DFT results

Ca₂RuSi₂ in C2/m was studied in r²SCAN, where its ε1 at 633 nm equals 3.1 and its optical dielectric constant (imaginary part, 633 nm) equals 13.
Within r2SCAN+rVV10, SiBrCl in Cc is found to have a hole effective mass along the c axis of 0.25 mₑ and an effective hole mass mh along the reciprocal axis a* of 2.8 mₑ.
Ag3SbS4 in I-42m was studied in r²SCAN, where its computed minimum vertical gap between the valence and conduction bands equals 0.50 eV and its computed Eg (with SOC) equals 0.46 eV.
Within r2SCAN+rVV10, K₅AgSb₂ in R-3m is found to have a closest Ag–Sb contact distance of 2.66 Å, a closest K–Sb contact distance of 3.49 Å, a closest K–Ag contact distance of 3.57 Å and a dNN(K–K) of 3.71 Å.
Within r²SCAN, La₃Pd₂Zn₂Ge₄ in Immm is found to have an ε2 at 0.5 eV excluding the intraband (Drude) term of 44, an ε2 at 0.75 eV excluding the intraband (Drude) term of 31, an ε2 at 1 eV excluding the intraband (Drude) term of 25, an ε2 at 1.25 eV excluding the intraband (Drude) term of 19, an ε2 at 1.5 eV excluding the intraband (Drude) term of 18 and an ε2 at 2 eV excluding the intraband (Drude) term of 17.
Within r2SCAN+U, K3VSi2O7 in Cmcm is found to have a net spin moment of 0.00 μB/atom.
Within r²SCAN, Sr₂GaSi₃ in Fmmm is found to have a gallium electric field gradient (Vzz) of -1.31 ×10²¹ V/m², a Ga quadrupolar asymmetry parameter ηQ of 0.10, an unsigned quadrupole coupling constant (QCC) of Ga of 5.42 MHz and a highest Ga NQR frequency of 2.71 MHz.
TiVWCr in F-43m was studied in r²SCAN, where its reflectivity (450 nm) equals 55 %, its reflectivity (550 nm) equals 55 %, its reflectivity (633 nm) equals 52 % and its reflectivity (650 nm) equals 52 %.
Within HSE, C8H2CdCl2O4 in P21/c is found to have a computed minimum vertical gap between the valence and conduction bands of 3.89 eV and a computed Eg (with SOC) of 3.85 eV.
Within r2SCAN+rVV10, (HPOCl₃)(AsF₆) in Pnma is found to have an electron occupation of the 1s subshell per hydrogen atom of 0.3, a barycentre of the filled part of the H 1s band referenced to the valence band edge Ev of -7.71 eV, an electron occupation of the 4s subshell per arsenic atom of 0.6, a barycentre of the filled part of the As 4s band referenced to the valence band edge Ev of -8.83 eV, an electron occupation of the 4p subshell per arsenic atom of 0.9 and a barycentre of the filled part of the As 4p band referenced to the valence band edge Ev of -5.03 eV.
Within r2SCAN+rVV10, Rb6AlP3 in P21/m is found to have an aluminum electric field gradient (Vzz) of 5.27 ×10²¹ V/m², an Al quadrupolar asymmetry parameter ηQ of 0.16, an unsigned quadrupole coupling constant (QCC) of Al of 18.7 MHz and a highest Al NQR frequency of 5.57 MHz.
Within r2SCAN+rVV10, TlBr₂Cl in Pnna is found to have a closest Tl–Cl contact distance of 2.64 Å and a closest Tl–Br contact distance of 2.68 Å.
Within r²SCAN, Rb₃CmF₈ in I4/mmm is found to have an average Bader volume of Rb of 25.3 Å^3, an average Bader volume of Cm of 13.9 Å^3 and an average Bader volume of F of 15.7 Å^3.
YCu₄Al₂ in I4/mmm was studied in r²SCAN, where its dNN(Cu–Cu) equals 2.42 Å, its dNN(Al–Al) equals 2.55 Å and its closest Y–Cu contact distance equals 2.78 Å.
Within r²SCAN, Li₃VO₄·6H₂O in R3 is found to have a shear modulus G of 14.4 GPa, a Young's modulus of 38.9 GPa, a Poisson ratio (ν) of 0.35, a theoretical density of 1.76 g/cm^3, an incompressibility K of 43.3 GPa and an elastic anisotropy index Aᵁ of 0.42.
Zr₄Mn₇Ge₆ in Im-3m was studied in r2SCAN with spin–orbit coupling, where its spin magnetization μ₀M equals 0.59 T.
C₂H₁₀N₂O₆P₂Zn₂ in P2₁/c was studied in r2SCAN+rVV10, where its energy above the convex hull equals 76 meV/atom, its atomization energy per atom equals 4.18 eV per atom and its theoretical density equals 2.46 g/cm^3.
Within r²SCAN, Zr₂Ru₅GeSi₂ in P4/mbm is found to have a free-carrier plasma energy without interband screening of 2.46 eV, a smallest eigenvalue of the unscreened plasma frequency tensor of 1.10 eV, a lowest plasmon excitation energy of 20.99 eV, a total solar absorptance of an opaque surface of 50 %, a visible light transmittance of a 10 nm film of 23 % and a width of the hyperbolic region of 0.37 eV.
Within r²SCAN, YMg₂Ni₂ in I4/mmm is found to have an ε2 at 0.5 eV excluding the intraband (Drude) term of 70, an ε2 at 0.75 eV excluding the intraband (Drude) term of 34, an ε2 at 1 eV excluding the intraband (Drude) term of 25, an ε2 at 1.25 eV excluding the intraband (Drude) term of 29, an ε2 at 1.5 eV excluding the intraband (Drude) term of 24 and an ε2 at 2 eV excluding the intraband (Drude) term of 17.
Within r²SCAN, Fe2TiSn in P4/mmm is found to have an ε2 at 0.5 eV excluding the intraband (Drude) term of 54, an ε2 at 0.75 eV excluding the intraband (Drude) term of 44, an ε2 at 1 eV excluding the intraband (Drude) term of 31, an ε2 at 1.25 eV excluding the intraband (Drude) term of 26, an ε2 at 1.5 eV excluding the intraband (Drude) term of 25 and an ε2 at 2 eV excluding the intraband (Drude) term of 18.
SrSnGeBr₆ in P4₂nm was studied in r2SCAN+rVV10, where its average Bader volume of Sr equals 19.7 Å^3, its average Bader volume of Sn equals 23.5 Å^3, its average Bader volume of Ge equals 17.7 Å^3 and its average Bader volume of Br equals 41.4 Å^3.
La₂MgIr₄As₃ in P-4m2 was studied in r²SCAN, where its shear modulus G equals 58.1 GPa, its Young's modulus equals 154 GPa, its Poisson ratio (ν) equals 0.33, its theoretical density equals 11.5 g/cm^3, its incompressibility K equals 148 GPa and its elastic anisotropy index Aᵁ equals 0.41.
Within r2SCAN+rVV10, Rb₂NaNbTe₄ in I-42m is found to have a formation energy of -0.90 eV per atom.
ThI₂Cl₂ in C2/m was studied in r2SCAN+rVV10 (remark: elastically unstable), where its 44 component of the elastic stiffness tensor in Voigt notation equals -1.7 GPa, its 55 component of the elastic stiffness tensor in Voigt notation equals 5.8 GPa, its 66 component of the elastic stiffness tensor in Voigt notation equals 6.7 GPa, its 15 component of the elastic stiffness tensor in Voigt notation equals -0.8 GPa, its 25 component of the elastic stiffness tensor in Voigt notation equals 1.5 GPa and its 35 component of the elastic stiffness tensor in Voigt notation equals -2.9 GPa.